Calculated properties

interstitial In near the interface of amorphous SiO2 on amorphous InGaZnO4 (model 2), 0.6 Å into the amorphous SiO2 from interface 1, bonded to 6 O at charge +3, bonded to 6 O at charge +1 / DFT-HSE06 (remark: one site in one model; includes a wider rearrangement of the stack; not converged with the cell's size; this method missed its lab check; includes rebonding) / mass-weighted distortion ΔQ (+3/+1): 19.3 amu^½ Å
a-InZnO (In:Zn = 2:1), O atom (bonded to 1 In and 3 Zn; 2.74 Å from the defect) at an O vacancy holding one H (charge +1; as H on metal; the missing O was bonded to 1 In and 2 Zn; nearest metals Zn at 1.9 Å, In at 1.9 Å, Zn at 2.4 Å, In at 3.4 Å and In at 3.5 Å) / LAK on r2SCAN geometries (remark: such values missed their lab check; a learned potential made the glass) / ¹⁷O C_Q: 3.72 MHz
amorphous In-Ga oxide (In:Ga = 2:1), O atom (bonded to 4 In at 2.07 to 2.39 Å), defect-free, quenched sample 8 / HSE06 on r2SCAN geometries (remark: such values missed their lab check; a learned potential made the glass) / ¹⁷O C_Q: 1.07 MHz
zinc-blende GaP [F-43m], Te on P's site next to a vacancy of Ga, in its lowest form at each charge / DD-r2SCAN (remark: not checked against measurements) / P_min (q = -1, EF at VBM), lowest principal value of the elastic dipole tensor Pij (P > 0 for expansion): -2.6 eV / middle eigenvalue of the elastic dipole tensor, charge state -1, EF at the valence band maximum (positive for lattice expansion): 1.4 eV / largest eigenvalue of the defect force-dipole tensor at charge -1, with the Fermi level at the valence band edge (positive when the defect expands the lattice): 4.0 eV
a-GaZnO (Ga:Zn = 2:1), O atom (bonded to 2 Ga and 1 Zn; 2.72 Å from the defect) at an O vacancy holding two H (charge +2; as one H on metal and a hydroxyl; the missing O was bonded to 2 Ga and 2 Zn; nearest metals Ga at 1.7 Å, Ga at 2.3 Å, Zn at 2.4 Å, Zn at 2.5 Å and Ga at 3.5 Å) / LAK on r2SCAN geometries (remark: such values missed their lab check; a learned potential made the glass) / ¹⁷O C_Q: 4.50 MHz
(-111) facet of monoclinic HfO2 hydroxylated to 2.3 terminal and 2.3 bridging OH sites per nm², band of the O-H stretch of weakly hydrogen-bonded OH bonded to two Hf (one mode per cell) at the reacting site after the step O-H* + SiH3(NSi2H6) → O-SiH3* + disilazane, lateral cell size 1.3 nm² / DFT-PBEsol (remark: the product may have lower forms) / mean bond distance of the stretching bonds: 0.989 Å
aqueous [Cr(C2HO4)(H2O)4]²⁺, octahedral, quartet, ligand bound by 2 carboxyl O, protonated at carboxyl O; ligand, in any protonation state: oxalate / ωB97M-V/SMD//B3LYP-D4 with no outer waters / highest occupied molecular orbital (HOMO) energy: -11.189 eV / LUMO energy (may be a diffuse state): -0.444 eV / gas-to-solution transfer energy (continuum solvent model): -1002.6 kJ/mol / dipole moment relative to the centre of mass: 18.42 D
NbC (niobium carbide) [Fm-3m], Ni diffusion via vacancies, on the C sublattice, in a pair with one C vacancy / PBEsol on r2SCAN geometries (remark: not checked against measurements; the ideal crystal is unstable in this method; activation energies built on it missed their lab check) / migration energy for three-dimensional diffusion: 2.59 eV / E_saddle,max (solute hops) − E_min (solute–vacancy pair): 1.87 eV
Si(100)-(2×1), with one Cl on each dimer atom, recoil ejection of SiCl from the surface, kick 25° from the outward normal at a random open azimuth to the group SiCl as a whole, which has 3 Si-Si bonds to the surface and whose Si lies 1.94 Å below the highest atom, 1.18 nm² cell at 0 K / DFT-r2SCAN / ⟨d(Si-Si)⟩ to the surface before the kick: 2.38 Å / intragroup Si-Cl bond length before the kick: 2.06 Å / net charge of the group from Bader analysis before the impulse: -0.06 e
clean (111) surface of copper, N atom (bonded to 2 C and Mo, and to Cu of the surface; one of 2 alike) of intact adsorbed Mo(NtBu)2(NMe2)2, adsorbate coverage of 0.67 per nm² / r2SCAN+rVV10 / smallest bonded N–C distance: 1.46 Å / largest bonded N–C distance: 1.47 Å / N–Mo bond length: 2.07 Å / distance from adsorbate N to the bonded surface Cu atom: 2.09 Å / vertical position with respect to the top non-H surface atom prior to adsorption: 2.3 Å
transition state of the gas-phase protolysis TaH3Cp2 + CH3SH → TaH3(CH3S)Cp + CpH, singlet pathway / ωB97X-D3(BJ) / length of the Ta-C bond being cleaved: 2.57 Å / order of the breaking tantalum-carbon bond from Mayer analysis: 0.69 / length of the H-S bond being cleaved: 1.70 Å / order of the breaking hydrogen-sulfur bond from Mayer analysis: 0.41 / d(Ta–S) of the forming bond: 2.54 Å / Mayer bond index for the forming Ta-S bond: 0.76
4L GaS (AbbA/BccB/CbbC/BccB), site order: bottom to top, uppercase = anion / rev-vdW-DF2 (remark: not checked against measurements) / interlayer gap d between layers 1 and 2 from the bottom, measured between facing atomic planes: 3.124 Å / interlayer gap d between layers 2 and 3 from the bottom, measured between facing atomic planes: 3.156 Å / interlayer gap d between layers 3 and 4 from the bottom, measured between facing atomic planes: 3.162 Å
gaseous NbCl4(OSiMe3), name: tetrachloro(trimethylsiloxo)niobium / binary-encounter-Bethe (BEB) theory on G0W0 levels//ωB97X-D3(BJ) (remark: not checked against measurements) / total ionisation cross section σ_ion for 100 eV electrons: 31.1 Å² / total ionisation cross section σ_ion for 200 eV electrons: 24.2 Å² / total ionisation cross section σ_ion for 500 eV electrons: 14.0 Å² / total ionisation cross section σ_ion for 1000 eV electrons: 8.44 Å²
ZnO (zinc oxide), Zn-site Ag adjacent to an O vacancy, charge +2, spin 1/2, about Cs symmetry, nucleus: Zn with 4 O at 1.96 to 2.01 Å, 3.28 Å from the atom with the most spin, mean of 2 alike / DFT-HSE06 (remark: the isotropic part lacks core polarization) / principal component of A(⁶⁷Zn) with the smallest absolute value: -4.79 MHz / ⁶⁷Zn HFC tensor eigenvalue of intermediate magnitude: -5.09 MHz / zinc-67 hyperfine interaction along the principal axis of strongest coupling: -6.39 MHz
AlInP2 [P-4m2], W at an interstitial site, at the chemical-potential limit giving the lowest formation energy, Δμ(W) = -0.09 eV (elemental reference) / r2SCAN with HSE06 band edges (remark: a lower state may be missing; the defect may not keep this charge in a larger cell; an unsure finite-size correction; not checked against measurements) / defect formation energy at the valence band maximum (q = +5): 3.13 eV
GaAs (gallium arsenide), B at an interstitial site, charge state -1, free-carrier scattering neglected, defect concentration 1 × 10²⁰ cm⁻³, T = 300 K, RTA / HSE06 (partly with r2SCAN force constants) + T-matrix and Boltzmann transport (remark: the same calculation in r2SCAN missed its lab check on dopants that give free carriers; the defect's scattering is probably a little low; from a small supercell, whose images affect the defect strongly) / ν at 50% cumulative κL: 1.1 THz / phonon mean free path at 50% cumulative thermal conductivity: 220 nm
Al adatom (single) on Al(111), top layer Al_3Au in composition / transition-state theory on r2SCAN+rVV10 (remark: not checked against measurements; the added element's arrangement is assumed; the prefactor is assumed, and may be tenfold off) / exchange rate per path with a surface atom at 25 °C: 5.6e+06 s⁻¹ / exchange rate per path with a surface atom at 100 °C: 8.7e+07 s⁻¹ / exchange rate per path with a surface atom at 250 °C: 2e+09 s⁻¹ / exchange rate per path with a surface atom at 400 °C: 1.1e+10 s⁻¹
Ru(acac)3 adsorbed on Ru(10-15) precovered with 5.9 Al per nm², 1.69 nm² cell, acac: acetylacetonate / rev-vdW-DF2 / d_min(O–Al), adsorbate O to surface Al: 1.80 Å / d_min(C–Ru), adsorbate C to surface Ru: 2.17 Å / d_min(H–Ru), adsorbate H to surface Ru: 1.92 Å / intramolecular Ru–C bond length of the adsorbed species: 2.16 Å / maximum C-C bond length within the adsorbate: 1.53 Å / longest Ru-O bond length in the adsorbate: 2.11 Å
decomposition of Al(C2H5)2(Cp)* into Al(C2H5)2* and (Cp)* on Al/Sc-terminated Al3Sc(111) / optB88-vdW//rev-vdW-DF2 (remark: the same calculation in rev-vdW-DF2 missed its lab check; an adsorbate's ring lies on the surface, and has nearly left its metal) / Ea from the adsorbed reactant: 0.06 eV
O vacancy with added H and F near the interface of amorphous Al2O3 on β-Ga2O3(-201), distance from interface 1 into the amorphous Al2O3: 1.1 Å / DFT-HSE06 (remark: one site in one model; shallow levels aren't counted; its depth differs with its charge) / stable charge across the gap of β-Ga2O3: 2 e
SiCl4/Si-terminated Mo3Si(110) with an O precoverage of 16.3 nm⁻², simulation cell of 1.35 nm² in the surface plane / rev-vdW-DF2 (remark: the surface itself rearranges; the layer rearranges into a lower form than its reference; the search may have missed a lower arrangement of the layer; may include a further rebuilding of the surface) / longest Cl-Si bond length in the adsorbate: 2.05 Å
gaseous C2H5I, name: iodoethane / binary-encounter-Bethe (BEB) theory on G0W0 levels//ωB97X-D3(BJ) (remark: not checked against measurements) / total ionisation cross section σ_ion for 10 eV electrons: 0.192 Å² / total ionisation cross section σ_ion for 12 eV electrons: 1.11 Å² / total ionisation cross section σ_ion for 15 eV electrons: 2.73 Å² / total ionisation cross section σ_ion for 20 eV electrons: 5.46 Å² / total ionisation cross section σ_ion for 30 eV electrons: 9.03 Å² / total ionisation cross section σ_ion for 50 eV electrons: 11.4 Å²
aqueous reaction H3PO4 + Al(OH)2(NHAlF2(H2O))(H2O) → P(O)(OH)2(OAlF2(H2O)) + Al(OH)2(NH2)(H2O), undissociated solutes at 1 mol L⁻¹ in pure water, no explicit solvent molecules / DLPNO-CCSD(T)/CBS//B3LYP-D4 plus ωB97M-V/SMD solvation (remark: checked against only a few measurements) / ΔrG(25 °C): -67.6 kJ/mol
a free-standing (210) film of 4 cation layers cut from brookite (Pbca) TiO2, indexed on a 9.2 × 5.4 × 5.1 Å cell, with 4 HF taken up on each face per 73 Å² cell / LDA on r2SCAN+rVV10 geometries (remark: not checked against measurements) / specific surface energy (mean of both faces, relative to the crystal and free HF at 0 K): -0.53 J/m^2 / ΔE per adsorbed HF with respect to the clean film (negative when adsorption is favored): -1.697 eV